Formula	Symmetry	System	Functional	Remark	Ionization potential [eV]	measured
rock-salt SrO	Fm-3m	(001) surface, 12.8 Å film	PBE+D4	-	3.54	-
TiGeO₄	Cmmm	(010) facet, 6.5 Å slab	PBEsol	-	7.88	-
ordered Ga₀.₅Al₀.₅As	P3m1	(112̄0) facet, 8.0 Å slab	HSE06	-	5.78	-
zinc-blende GaN	F-43m	(110) surface, 6.4 Å film	PBE	-	5.83	GaN (P63mc): ionisation energy = 7.5 eV (p-type; sum of electron affinity and band gap)
Sb₂STe₂	R3m	sheet, 1L	r²SCAN+rVV10	doubtful	5.87	-
ordered Zr₀.₅Ti₀.₅O₂	P2/c	(001) facet, 10.2 Å slab	PBEsol	-	6.15	-
GeSiCSn	R3m	(11-20) surface, 7.5 Å film	rSCAN	-	4.73	-
ordered Sn₀.₅Ge₀.₅	R3̄m	(0001) facet, 7.1-Å-thick slab passivated with hydrogen	PBEsol	-	4.59	-
Cd₂ZnTe₃	I4̄m2	(100) facet, 4.5 Å slab	PBEsol	-	5.30	-
Bi₂As₄Se₂Te₇	-	sheet	PBE	doubtful	5.19	-
Sb₃GaSe₄Te₂	-	sheet	PBEsol	doubtful	4.82	-
AlBN2	P3m1	(11-20) surface, 7.1 Å film	r2SCAN	-	5.10	-
ordered GaTe₀.₅Se₀.₅	R3m	sheet, N = 3 layers	PBE+D3	doubtful	5.42	-
In₅GaSe₆	-	neutral indium vacancy (site 4 of 5) in a sheet, 36 atoms/cell	HSE06	-	6.05	-
ordered Cd₀.₅Zn₀.₅Se₀.₅Te₀.₅	R3m	(112̄0) facet, 8.8 Å slab	PBE+D3	-	5.35	-
In6TeSe2S3	Cm	sheet, 2 layers	r²SCAN+D3(BJ)	doubtful	6.24	-
2H-CdI2	P-3m1	sheet, 3 layers	MS2	-	6.48	-
ordered CdS₀.₅Se₀.₅	Pmn2₁	(100) facet, 8.3 Å slab	LDA	-	6.10	-
Na3PS4	-	(001) film, about 14 Å thick (on the ordered crystal's own axes), with Se for the outermost S	WC	-	5.76	-
hexagonal diamond Si	P63/mmc	(11-20) surface, 5.7 Å film, hydrogen-capped	PBEsol	-	5.20	-
AlGaPAs	Pmc21	(010) surface, 20.4 Å film	PBEsol+D3	-	5.17	-
GeSSe	P2₁/m	sheet, N = 3 layers	r²SCAN+D3(BJ)	-	5.80	-
In₂WO₆	P4₂/mnm	(001) facet, 9.6 Å slab	PBE	-	4.94	-
ordered Cd₀.₅Zn₀.₅Te	Cm	(010) facet, 4.4 Å slab	r2SCAN	-	5.60	-